First-principles data

When GeSiN$_2$O [Cc, No. 9] is calculated with PBEsol, the volume per atom is 12.9 Å3/atom. When HgCd2S2Se [R3m] is calculated with r2SCAN+D3(BJ)-ATM, the effective mass of electrons is 0.07 m0. We ran HSE06 on SnCdAg$_2$STe$_3$ [Cm, No. 8] and found that its calculated lowest direct band-gap energy E$_{dir}$ is 0.383 eV. We ran DD-r2SCANH on Zn4TaPN6 [Cm] and found that its calculated lowest direct band-gap energy E$_{dir}$ is 4.393 eV. We ran HSE06 on InScN$_2$ [P3m1, No. 156] (at 12 GPa) and found that its calculated E$_{gap}$ is 1.51 eV. When Ag$_3$ScAs$_2$O$_8$ [C2/m, No. 12] (at 2 GPa) is calculated with HSE06, the longest Sc bond length in the first coordination shell is 2.107 angstrom and the volume change is -2.096 %. We ran PBEsol on Cd$_4$ZnS$_2$Te$_3$ [R3m, No. 160] and found that its ΔE$_f$ is -0.45 eV per atom. When cesium hexachlorogermanate [Fm$\bar{3}$m, No. 225] is calculated with r²SCAN, the highest zone-center phonon frequency of the computed cell is 299.4 cm-1. When Zn$_3$CdSe$_2$Te$_2$ [Cm, No. 8] (+3.6% biaxial strain in the (001) plane, other dimensions held) is calculated with PBEsol, the min. optical phonon freq. at Γ (imag. as negative) is 42.46 cm-1. We ran HSE06 on Ga$_2$TiMg [P4/mmm, No. 123] (+1.6% uniaxial strain along [001]) and found that its electronic density of states near the Fermi level (within about 0.2 eV) is 0.278 states/eV per atom, its average band velocity magnitude at E$_F$ is 6.916 10⁵ m/s, its E$_{strain}$ is 1.834 meV per atom and its uniaxial stress (tension positive) is 2.276 GPa. When AlInMgO$_4$ [R3m, No. 160] (-1% uniaxial strain along [0001]) is calculated with MACE-MPA-0 (machine-learned potential), the volume per atom is 11.5 Å3/atom. We ran r²SCAN on Ga$_5$InAs$_6$ [P31m, No. 157] and found that its density ρ is 5.348 g/cm³, its nearest-neighbor distance averaged over all atoms is 2.466 angstrom, its unit-cell edge length a is 7.007 angstrom, its c is 6.666 angstrom, its average distance from In to its 4 nearest neighbors is 2.621 angstrom and its average distance from Ga to its 4 nearest neighbors is 2.460 angstrom. When AuRhWV [Pmmm, No. 47] is calculated with PBEsol, the ΔE$_f$ is -0.04 eV per atom. We ran HSE06 on MgSc2SiN4 [I-42m] and found that its calculated lowest direct band-gap energy E$_{dir}$ is 4.121 eV. When MoCl$_6$ [P$\bar{3}$1m, No. 162] (at 2 GPa) is calculated with optB86b-vdW (remark: without LO-TO splitting), the maximum zone-center phonon frequency (no LO-TO splitting) is 388 cm-1. We ran HSE06 on Si4C3Ge [I-42m] (-0.5% uniaxial strain along [110]) and found that its calculated E$_{gap}$ is 0.78 eV. We ran r²SCAN on Heusler NbNi2Ga [Fm-3m] and found that its electronic density of states near the Fermi level (within about 0.2 eV) is 0.568 states/eV per atom and its average band velocity magnitude at E$_F$ is 3.500 10⁵ m/s. We ran PBEsol+SOC on Ag$_4$Mg$_2$CaSr$_5$ [I4/mmm, No. 139] (on the lattice of BaSr5Mg2Ag4) and found that its calculated E$_{gap}$ is 0.00 eV. We ran r2SCAN50 on monoclinic indium monoselenide [C2/m, No. 12] (+3.38% shear strain between [010] and [100]) and found that its calculated lowest direct band-gap energy E$_{dir}$ is 4.086 eV. In the lab, unstrained InSe (layered) shows a smallest direct gap of 1.42 eV (optical). When RbCs$_3$Te$_2$ [P$\bar{4}$m2, No. 115] (+0.75% biaxial strain in the (001) plane) is calculated with PBEsol, the E$_{strain}$ is 0.379 meV per atom and the mean in-plane normal stress in the tension-positive convention is 0.147 GPa. We ran r²SCAN on Li$_4$OBr$_2$ [I4/mmm, No. 139] (+2.25% uniaxial strain along [110]) (remark: without LO-TO splitting) and found that its maximum zone-center phonon frequency (no LO-TO splitting) is 534 cm-1. We ran PET-OMAD-S (machine-learned potential) on W$_3$Mo$_3$Nb$_4$Ta$_2$ [I4/mmm, No. 139] and found that its bulk modulus K is 214 GPa. When TlSbF6 [C2/m] is calculated with HSE06+BSE, the E$_b$ (lowest direct exciton) is 2.431 eV, the E$_{opt}$ (first bright exciton) is 3.564 eV and the real part of the complex refractive index at 589 nm with excitonic effects is 1.722. We ran PBEsol on Ag$_2$PdY$_3$ [P4/mmm, No. 123] and found that its bulk modulus K is 83 GPa. When Al$_2$InP$_3$ [I$\bar{4}$m2, No. 119] is calculated with HSE06, the calculated E$_{gap}$ is 2.26 eV. When In2Ge2O7 [Fd-3m] is calculated with PBEsol, the ΔE$_f$ is -1.71 eV per atom. We ran MS2 on potassium peroxydicarbonate [R$\bar{3}$c, No. 167] and found that its ΔE$_f$ is -1.38 eV per atom. We ran PBEsol on HgNaSbS$_4$ [I$\bar{4}$, No. 82] and found that its elastic stiffness coefficient c$_{13}$ is 14.32 GPa, its elastic stiffness coefficient c$_{33}$ is 18.12 GPa, its elastic stiffness coefficient c$_{44}$ is 4.95 GPa, its VRH Poisson's ratio is 0.394, its longitudinal sound speed in the polycrystalline material is 2.313 km/s and its polycrystalline transverse sound velocity is 0.966 km/s. When Fe3GaSi2 [P6/mmm] (+1.6% biaxial strain in the (0001) plane) is calculated with HSE03, the calculated E$_{gap}$ is 0.00 eV. When Nb$_2$TiCN$_2$ [Cm, No. 8] is calculated with TM, the ΔE$_f$ is -1.01 eV per atom. We ran MS1 on VTi$_3$C$_2$Si$_2$ [P3m1, No. 156] and found that its volume per atom is 12.5 Å3/atom. We ran PBEsol on Sn4HgSeTe4 [R3m] and found that its volume per atom is 29.2 Å3/atom.